Computed values

HSE06 gives the (10-10) Al1 Ga2 Sb3 surface (P6$_{3}$mc) (film thickness 7.5 Å) a calculated energy band gap of 1.20 eV.

r2SCAN+rVV10 gives the (110) surface of Ir5CuAl4 (P4/mmm) (4.2 Å film) a calculated energy band gap of 0.00 eV.

PBEsol predicts that FeCoN2 (P-4m2) has a calculated energy band gap of 0.00 eV.

HISS gives the (100) surface of Lu2TlF7 (Cmmm) (13.7 Å film) a calculated energy band gap of 6.88 eV.

HSE06 gives Mg1 P4 Si2 Zn1 (I-4) a calculated energy band gap of 2.04 eV.

r2SCAN gives Ba1 Co1 O6 Pb1 U1 (F-43m) (remark: doubtful) a calculated energy band gap of 0.00 eV.

PBEsol predicts that the (110) Al1 Cu1 Ni1 Zr1 surface (F-43m) (film thickness 6.5 Å) has a calculated energy band gap of 0.00 eV.

When bulk Cu2O (Pn-3m) is measured, the band gap is 2.1 eV (direct). HISS predicts that the (311) facet of cuprite (Cu$_{2}$O) (film thickness 7.6 Å) has a calculated energy band gap of 1.03 eV.